DFT results

With r²SCAN+U, we obtain for MnMg2SbO6 (P1) (600 K) an intragranular κ_lat along the a axis (grain size 100 nm) of 4.3 W/mK, a b-axis lattice thermal conductivity of a single 100 nm grain of 4.1 W/mK and a lattice thermal conductivity along the c axis within a single 100 nm grain of 4.5 W/mK.